- KYIn2Cl6 (R3, No. 146), +1.5% [1-100]/[0001] shear strain: HSE06 (remark: doubtful) electron effective mass m* 0.89 m_0
- barium titanate (Amm2, No. 38), +1.5% [010]/[100] shear strain: mTASK electron effective mass m* 0.87 m_0; vs expt.: unstrained BaTiO3 (phase not stated): electron mass 10 m_e (smallest effective mass, slightly oxygen-deficient)
- Ga6AlInAs7Sb (Cm), -0.5% uniaxial strain along [001]: r²SCAN electron effective mass m* 0.06 m_0
- C15H7Cl2N4O2 (P21/c, No. 14), under an applied pressure of 2 GPa: r2SCAN+D4 electron effective mass m* 0.74 m_0
- CdHg3Mg4S2Se6 (Cm, No. 8), [010] axis strained by +2%, remaining dimensions unchanged: PBEsol (remark: doubtful: the gap is so narrow that the bands may be inverted) electron effective mass m* 0.05 m_0
- Ga2AlP3 (Cm): r²SCAN (remark: doubtful) electron effective mass m* 0.29 m_0
- zinc-blende cadmium sulfide: PBEsol electron effective mass m* 0.11 m_0; vs expt.: CdS (hexagonal, P63mc): electron mass 0.21 m_e
- C4H8N2O2Se (P-1, No. 2), +1% equibiaxial strain in (010), other strain components zero: r2SCAN+D3(BJ)-ATM (remark: doubtful: the cell may not be fully relaxed) electron effective mass m* 3.70 m_0
- CsAlS2 (C2/c, No. 15), -1.5% [010] uniaxial strain: PBEsol electron effective mass m* 0.32 m_0
- InGa2AlSb4 (I-4, No. 82): TASK electron effective mass m* 0.06 m_0
- AgGaSTe (Ima2), at 4.5 GPa: HSE06 electron effective mass m* 0.27 m_0
- beta-yttrium disilicate, under an applied pressure of 3 GPa: vdW-DF-cx electron effective mass m* 0.53 m_0
- LiNbIrTl (F-43m, No. 216), lattice fixed to that of LiNbIrAl: PBEsol electron effective mass m* 0.35 m_0
- C12H14N4O6Zn (P-1), at 0.5 GPa: r2SCAN+D4 electron effective mass m* 1.69 m_0
- Pb3Mg2Se2Te3 (R3m, No. 160): PBEsol electron effective mass m* 0.20 m_0
- C32H22Br2O2 (P-1, No. 2): vdW-DF-cx electron effective mass m* 3.32 m_0